First-principles data

Si(100)(2×1) with two H atoms per dimer (one on each Si), etch step (*Si)2(*SiH)SnH + HCl(g) → (*Si)(*SiH)SnHCl + *SiH (HCl breaking the Sn-Si back bond; Sn in place of the reacting Si atom), 1.18 nm² cell by HSE06-D3(BJ)//r2SCAN+rVV10 (remark: its k-points omit Γ, so the gap may be too wide) → computed E_gap (thin slab, incl. surface states, before reaction) 2.08 eV, slab HOMO energy vs. vacuum before the reaction step -5.39 eV, position of the slab's lowest empty level prior to reaction, with the vacuum level set to zero -3.31 eV, computed gap between the highest occupied and lowest unoccupied levels of the thin slab, surface states included, after the step and loss of any gaseous product 2.18 eV, E_HOMO of the reacted slab (E_vac = 0, any gas product removed) -5.87 eV, slab LUMO energy vs. vacuum after reaction, with any gas-phase product removed -3.68 eV
quartz (O2Si) (P3221, No. 154), complex of a F interstitial defect and substitutional C on the Si site, net spin 1 μB at charge -2 and 0 μB at charge -3 by HSE06 hybrid DFT (remark: it has rearranged away from the named sites; the pair isn't bound at some charges; an unsure charge correction; one vibration describes it poorly; from an extrapolated curve; such values missed their lab check) → electron–phonon coupling strength (Huang–Rhys factor) in charge state -3, from the geometry of charge state -2 74
the reaction SiCl3F* → SiCl3* + F* on Si/Ti-terminated C54-TiSi2(131) (axes a < b < c) by harmonic transition-state theory on RPBE//rev-vdW-DF2 (remark: the path may rise further; only an estimate, as no saddle converged; further bonds break past the saddle; the reactant is unbound in this method, so this means little) → 200 °C forward rate constant, log10(k/s⁻¹) 11.6, 300 °C forward rate constant, log10(k/s⁻¹) 11.7, 400 °C forward rate constant, log10(k/s⁻¹) 11.8
B1 MgO, complex of substitutional N on the O site and substitutional Li on the Mg site, charge +3, Cs symmetry, local vibrational mode: the 2nd highest of 3, an asymmetric O-N-O stretch by r2SCAN meta-GGA (remark: its lab check passed, but had no case like this) → harmonic frequency 869 cm^-1, harmonic vibrational frequency with the defect's ¹⁴N replaced by ¹⁵N 854 cm^-1, harmonic mode frequency ω (defect Li as ⁶Li instead of ⁷Li) 871 cm^-1
amorphous oxide of Ga and Zn in the atomic ratio 2:1, O atom (bonded to 2 Ga and 1 Zn; 2.73 Å from the defect) at an O vacancy holding one H (charge -1; as H on metal; the missing O was bonded to 2 Ga and 1 Zn; nearest metals Ga at 1.8 Å, Ga at 1.9 Å, Ga at 3.1 Å, Ga at 3.1 Å and Zn at 3.3 Å) by HSE06 on r2SCAN geometries (remark: such values missed their lab check; a learned potential made the glass; metals trap two of the electrons) → ¹⁷O quadrupole coupling C_Q (eQV_zz/h) 4.67 MHz
single Ni adatom on clean α-Al2O3(0001) by HSE06//r2SCAN+rVV10 (remark: the same calculation in r2SCAN+rVV10 missed its lab check on barriers; functionals disagree on its spin) → hopping diffusion barrier E_hop along the lowest-barrier direction 0.332 eV
initially bare Ir(111), after adsorbing 11.8 H per nm², reaction H(g) → H(surface), 0.76 nm² cell by RPBE//r2SCAN+rVV10 (remark: r2SCAN+rVV10 missed its lab check) → mean energy change of the reaction on going from zero to this coverage -2.60 eV
reaction MoO2(acac)2* → MoO(acac)2* + O* on Mo(110) precovered with 9.1 NH per nm², 1.75 nm² cell, acac: acetylacetonate by harmonic transition-state theory on RPBE//rev-vdW-DF2 (remark: the layer rearranges into a higher form than its reference, and a lower one may exist; the layer has a lower arrangement that the search missed; the barrier may be too high, as the path starts above the reactants' lowest state; may be too fast, as any rise to the separated fragments isn't counted) → 200 °C forward rate constant, log10(k/s⁻¹) -11.7, 300 °C forward rate constant, log10(k/s⁻¹) -7.3, 400 °C forward rate constant, log10(k/s⁻¹) -4.2
Bi on Ta's site in amorphous Ta4N5, mean over sites by PBEsol on r2SCAN geometries (remark: not checked against measurements; a learned potential made the glass) → substitutional formation energy referenced to bulk Bi and bulk Ta 4.24 eV
monoclinic HfO2 (P21/c, No. 14), complex of substitutional W on the Hf site and substitutional S on the O site, in its lowest form at each charge by DD-r2SCAN (remark: the supercell may bias an open shell's anisotropy; not checked against measurements) → minimum principal component of the elastic dipole tensor, charge state +1, Fermi level at the valence band maximum (positive for expansion) 5.3 eV, elastic dipole tensor, middle principal component, q = +1, EF at VBM, positive if the defect expands the lattice 12.3 eV, maximum eigenvalue of the elastic dipole tensor Pij for q = +1 and EF = E_VBM (positive = expansive) 22.6 eV
reaction Rh(acac)(cod)* + H* → Rh(cod)* + Hacac* on Rh(211), Hacac: acetylacetone (enol), acac: acetylacetonate, cod: 1,5-cyclooctadiene by harmonic transition-state theory on r2SCAN+rVV10//rev-vdW-DF2 (remark: the same calculation in rev-vdW-DF2 missed its lab check on barriers; a lower path, on which other bonds change too, may exist; the barrier may be far too high, as the path may not begin at the reactant's lowest pose; only an estimate, as no saddle converged; the slab's lower magnetic state isn't used) → log10 of the forward rate constant in site⁻¹ s⁻¹ at 200 °C and unit coverages 4.2, log10 of the forward rate constant in site⁻¹ s⁻¹ at 300 °C and unit coverages 6.0, log10 of the forward rate constant in site⁻¹ s⁻¹ at 400 °C and unit coverages 7.2, log10 of the site-normalized backward rate constant in s⁻¹ at unit coverages, 300 °C 3.5
β-Ga2O3, substitutional As on the O site, threefold (two tetrahedral Ga neighbors) O site, charge -1, As relaxed off the site by r2SCAN + T-matrix (remark: not checked against measurements; the defect's scattering is probably a little low; a charged defect's resonance can depend on the cell's size) → first (lowest) phonon-scattering resonance frequency, from phase shifts, whether sharp or broad 2.4 THz
the reaction N2H4* + F* → NH2NH* + HF* on Ru(0001) precovered with 11.8 F per nm², 1.02 nm² cell by RPBE//rev-vdW-DF2 (remark: it binds differently on the clean surface) → ΔΔE_TS (covered − clean, each vs. gas phase) 0.97 eV
clean RuAl(110), C atom (bonded to 3 C and Ru; C-C 1.43 to 1.52 Å, C-Ru 2.23 Å) of intact adsorbed (2,4-dimethylpentadienyl)(ethylcyclopentadienyl)ruthenium, coverage 1.00 per nm² by RPBE ΔSCF on r2SCAN+rVV10 geometries (remark: its lab check passed, but had no case like this; partly dissociated, with a bond stretched by over 18%) → C 1s binding energy (referenced to the Fermi level, calibrated to one measured line) 284.28 eV
h-BN (P63/mmc, No. 194), B antisite on the N site, at the measured lattice, charge +1, spin 1/2, about C1 symmetry, nucleus: N with 3 B at 1.44 to 1.47 Å, 2.81 Å from the atom with the most spin by PBEsol on HSE06 geometries (remark: the state is in doubt) → a_iso(¹⁴N) 7.31 MHz, axial part b of the ¹⁴N hyperfine interaction (A∥ = a_iso + 2b) 2.40 MHz, quadrupolar coupling constant CQ for nitrogen-14 -0.31 MHz, Voronoi atomic spin population ρ 0.037 electrons
Si_i near the SiO2/Si3N4 interface, 2.3 Å into the amorphous Si3N4 from interface 1, bonded to 2 N at charge +2, bonded to 1 N + 3 Si at charge -2 by HSE06 hybrid DFT (remark: one site in one model; its rebonding leaves an atom further out short of a bond; this method missed its lab check) → isotropic Si-29 hyperfine coupling constant of the atom with the largest spin density, charge state +1 -403.5 MHz
Si3Ge (P-4m2) with Te on 1.04% of the Si sites (3.8×10²⁰ cm⁻³), ordered alloy, periodic array of neutral dopants, site beside 2 Si and 2 Ge, at the undoped r2SCAN lattice, site symmetry mm2, no spin-orbit coupling by TASK on r2SCAN geometries (remark: the same calculation in HSE06 missed its lab check; another form is close in energy, and other methods may prefer it) → c-axis optical effective mass of the undoped host at the same electron density in the rigid-band approximation 0.404 m_0, conductivity effective mass perpendicular to c (pristine host, rigid-band model, same electron density) 0.450 m_0
reaction HfCpNCl* → HfCpCl* + N* on Hf/N-terminated HfN(100) by harmonic transition-state theory on RPBE//rev-vdW-DF2 → 200 °C forward rate constant, log10(k/s⁻¹) -15.5, 300 °C forward rate constant, log10(k/s⁻¹) -10.6, 400 °C forward rate constant, log10(k/s⁻¹) -7.1, log10 of the site-normalized backward rate constant in s⁻¹ at unit coverages, 300 °C 8.0
amorphous multicomponent oxide with In, Ga and Zn cations in a mole ratio of 2:1:3, Zn atom (bonded to 4 O; 3.93 Å from the defect) at an O vacancy (charge +2; the missing O was bonded to 2 In and 2 Zn; nearest metals Zn at 2.1 Å, In at 2.3 Å, In at 2.3 Å, Zn at 2.4 Å and Zn at 3.5 Å) by r2SCAN meta-GGA (remark: not checked against measurements; a learned potential made the glass; without the cell's charged background, about 0.2 eV higher per unit of positive charge; with the core hole its sign may differ) → initial-state contribution to the Zn 1s binding energy shift from the average over Zn atoms in the defect-free film -0.14 eV, initial-state Zn 1s core-level shift (CLS) from the same atom's binding energy in the pristine structure -0.12 eV
reaction of the OH⁻ anion with Si(GeH3)(OH)2–GeH3 (model compound for SiGe) that cleaves the Si–Ge linkage in water, 1 further explicit water, etchant at 1 mol/L, associative path by ωB97M-V/C-PCM//B3LYP-D4 (remark: this method missed its lab check; with so few waters the separated reactants lie too high, so the etchant seems too reactive) → reactant-complex free energy at 25 °C, referenced to the free reactants -48.0 kJ/mol, free energy of activation from the separated reactants to the first transition state at 25 °C (Si–O bond formation with 2 hydrogen transfers) 2.7 kJ/mol, Gibbs free energy of the first intermediate (adduct) relative to the separated reactants at 25 °C -53.0 kJ/mol, ΔG of TS2 vs. separated reactants (Si–Ge cleavage, 25 °C) -51.7 kJ/mol, Gibbs free energy of the second intermediate (bond cleaved, new group on the central atom) relative to the separated reactants at 25 °C -98.0 kJ/mol, Gibbs free energy of TS3 (H transfer) relative to the separated reactants at 25 °C -77.7 kJ/mol
tetragonal Si2W (I4/mmm, No. 139), vacancy-assisted Ge migration, on Si's site, paired with a vacancy of Si, rich limits set by the pure elements or spontaneous vacancies, ignoring other compounds by optB86b-vdW on r2SCAN geometries (remark: the same calculation in r2SCAN missed its lab check; may not be converged with the cell's size; diffusion in real samples may be far faster) → activation energy of diffusion with equilibrium vacancies, W-rich 2.02 eV, activation energy of diffusion with equilibrium vacancies, Si-rich 2.48 eV
4H-CSi, complex of a F interstitial defect and substitutional Ti on the Si site, 4H polytype, charge 0, spin 1/2, on the quasi-cubic site of Si, about Cs symmetry, nucleus: Ti with 1 F at 1.87 Å, 4 C at 1.99 to 2.20 Å and 3 Si at 2.53 to 2.58 Å, part of the defect and with the most spin by DD-PBE0 on HSE06 geometries (remark: transition-metal guests' couplings missed their lab check; this charge is never the stable one; much of the isotropic part may be the PAW potential's error; the orbital term is left out, and may be large) → isotropic HFCC of titanium-47 24.8 MHz
C substituting for Si at the tetragonal WSi2(110)/N-terminated TiN(111) coincidence interface, substituting on the most open Si site, one solute atom per 0.71 nm², matched at 4:9 surface cells, rotated by 0.2°, TiN strained by 1.2% and 0.4% by r2SCAN meta-GGA (remark: not checked against measurements; an idealized interface, with no sites tried inside the TiN) → solute segregation energy, referenced to a substitutional site in bulk WSi2 (negative values favour segregation) -0.85 eV
monoclinic O2Zr (P21/c, No. 14), substitutional As on the O site, on the O site with 3 Zr neighbours at a mean 2.09 Å, net spin 0 μB at charge +3 and 1 μB at charge +2, in a metastable form at charge +3 by DD-r2SCAN (remark: it has rearranged away from the named sites; one charge is never the lowest (negative U); such values missed their lab check) → vertical optical emission energy, conduction band to defect, charge +3 before capture 1.32 eV, vertical photoionisation energy for electron release from charge state +2 4.48 eV
P atom inserted into amorphous TiB2, relaxed from the largest voids, mean over sites by r2SCAN meta-GGA (remark: a learned potential made the glass) → electrons lost by P at the lowest-barrier hop's transition state (Bader analysis) -0.92 e, P Bader volume in the transition state for the lowest-barrier migration hop 16.8 Å3, local magnetic moment of P at the transition state of the lowest-barrier jump 0 μB, closest-atom distance from P at the transition state of the lowest-barrier diffusion hop 1.97 Å
diamond-cubic Ge (Fd-3m), Bi on Ge's site next to C on Ge's site, net spin 1 μB at charge 0 and 0 μB at charge -1 by r2SCAN meta-GGA (remark: one charge would lose its carrier to a band; such barriers missed their lab check, and real ones can be far lower) → classical e⁻ capture barrier (CCD curve crossing, q_initial = 0) 0.02 eV
OH⁻ cleavage of the Si–H bond of SiH(NH2)2–H in water, a hydrogen-rich nitride or polysilazane cluster model, 3 further explicit waters, etchant at 1 mol/L, associative path by r2SCAN-D4/SMD//B3LYP-D4 (remark: this method missed its lab check) → reactant-complex free energy at 25 °C, referenced to the free reactants 29.0 kJ/mol, ΔG‡(TS1) vs. separated reactants (Si–O formation + H transfer, 25 °C) 48.6 kJ/mol, Gibbs free energy of the first intermediate (adduct) relative to the separated reactants at 25 °C 18.0 kJ/mol, ΔG of TS2 vs. separated reactants (Si–H cleavage, 25 °C) 46.7 kJ/mol, Gibbs free energy of the second intermediate (bond cleaved, new group on the central atom) relative to the separated reactants at 25 °C 1.7 kJ/mol, Gibbs free energy of TS3 (H transfer) relative to the separated reactants at 25 °C 3.8 kJ/mol
second transition state in the aqueous oxidation of the Si-Si bond of SiF3-Si(SiH3)(GeH3)2 (a cluster model of SiGe) by H2O2, 3 further explicit waters, etchant at 1 mol/L, multistep oxidation; at this point: 2 Si-O bonds form, Si-Si breaks, O-O breaks and H transfer by ωB97M-V/SMD//B3LYP-D4 → WBI of the Si–Si bond to the leaving group 0.62, IAO partial charge of the central Si 1.78 e, IAO partial charge of the leaving silicon atom -0.11 e, WBI of the forming Si–O bond 0.06
Ti-doped polar orthorhombic HfO2 (Pca2₁) with Ti on 12.5% of cation sites, (111) film at 0% biaxial strain, one quasi-random Hf28Ti4O64 cell, uniform polarization reversal with the polar and spacer layers swapping roles by DFT (PBEsol) (remark: the same calculation in r2SCAN+rVV10 missed its lab check; real films switch at far lower fields) → Ec (intrinsic, max. path slope, forward) 9.0 MV/cm, Ec (intrinsic, max. path slope, backward) 8.8 MV/cm